DFT results

Ta2RuCoSi2 in R-3m, neutral Ru interstitial, 24-atom cell; r2SCAN meta-GGA; max. displacement of host atoms 0.379 Å
HfTaTi₂Se₈ in Cm, #8, neutral H at an interstitial site, 36-atom supercell; r2SCAN+D3(BJ); max. displacement of host atoms 0.184 Å